Simulation summary

TeS (space group No. 19), neutral S monovacancy (site 1 of 2), 32-atom cell; MN12-SX; calculated widest gap near the Fermi level 1.458 eV; calculated gap between filled and empty levels 1.458 eV
BaTl2S2 (space group No. 166), Cd dopant on a Tl site, 1 in 14; B1WC (remark: doubtful); calculated widest gap near the Fermi level 0.839 eV
Na2Al2SSe3 (space group No. 5); DD-r²SCANH; calculated widest gap near the Fermi level 4.911 eV; calculated gap between filled and empty levels 4.911 eV
kesterite Cu2ZnGeS4 (space group I-4); LC-ωPBE; calculated widest gap near the Fermi level 7.209 eV; calculated gap between filled and empty levels 7.209 eV [observed: band gap = 1.85 eV (kesterite, direct)]